With vdW-DF-cx, we obtain for Al(Si) in ZnTiSiO₅ (Cc) (1 in every 4 substituted) a net magnetic moment of the simulation cell (spin only) of 1 μ_B and a largest local spin magnetic moment μ_spin of 0.668 μ_B.
With rVV10, we obtain for Rh(Mo) in 2H-MoSe₂ (1 in every 8 substituted) (remark: doubtful: the moment doesn't fit the electron count, so bands are partly filled on this k-mesh) a net magnetic moment of the simulation cell (spin only) of 1.603 μ_B and a largest local spin magnetic moment μ_spin of 0.489 μ_B.
Calculations on Os(Sb)⁰ in NbOsSb (F4̄3m) (24-atom supercell) with r²SCAN+SOC yield a net magnetic moment of the simulation cell (spin only) of 0.986 μ_B, a largest local spin magnetic moment μ_spin of 0.426 μ_B and a maximum absolute site-resolved orbital moment m_orb of 0.069 μ_B.
Calculations on Pt(Al) (site 1 of 3) in Al₄CO₄ (Cmc2₁) (1 in every 24 substituted) with GGA-PBEsol yield a net magnetic moment of the simulation cell (spin only) of 1 μ_B and a largest local spin magnetic moment μ_spin of 0.211 μ_B.